1. Fe (110) on top of LiTaO3 (10−10) (lithium niobate structure): r2SCAN+rVV10 spacing 1.59 Å
2. Pt3Sn (111) on top of Nb2O5 (110) (B-type pentoxide structure): r2SCAN+rVV10 spacing 2.17 Å
3. Sn (100) on top of In2O3 (11−20) (corundum structure): r2SCAN+rVV10 spacing 1.77 Å
4. La(111) on NiSi(011) (MnP structure): r2SCAN+rVV10 spacing 1.85 Å
5. Pt (111) on top of Si2N2O (110) (sinoite structure): r2SCAN+rVV10 spacing 1.90 Å
6. Sn(100) on Sr-ended SrHfO3(010) (orthorhombic perovskite structure): r2SCAN+rVV10 spacing 2.76 Å
7. Y(0001) on Sc2O3(110) (bixbyite structure): r2SCAN+rVV10 spacing 1.81 Å
8. Pd (111) on top of ZrSi (210) (FeB structure): r2SCAN+rVV10 spacing 1.75 Å
9. Ir (001) on top of Sc2O3 (110) (bixbyite structure): r2SCAN+rVV10 spacing 1.61 Å
10. Pt (001) on top of LiGaO2 (010) (β-NaFeO2 structure): r2SCAN+rVV10 spacing 2.07 Å
11. Ni (111) on top of PbO (001) (litharge structure): r2SCAN+rVV10 spacing 2.41 Å
12. Cr (110) on top of PtCoO2 (01−12) (delafossite structure): r2SCAN+rVV10 spacing 1.62 Å
13. Ni (111) on top of ZnTiO3 (10−14) (ilmenite structure): r2SCAN+rVV10 spacing 1.33 Å
14. Ir (111) on top of MgO (110) (rock salt structure): r2SCAN+rVV10 spacing 2.26 Å
15. Tl (0001) on top of Mo2C (101) (ζ-Fe2N structure): r2SCAN+rVV10 spacing 2.13 Å
16. Mg (0001) on top of Mg-terminated KMgF3 (001) (cubic perovskite structure): r2SCAN+rVV10 spacing 2.42 Å